{"compound": "CdB2O4", "space_group": "Aea2", "method": "r2SCANh", "calculated band gap [eV]": 5.04}
{"compound": "Li5Co3O8", "space_group": "R-3m", "method": "r²SCAN", "remark": "the magnetic order is undecided", "magnetization M [μ_B/atom]": 0.12}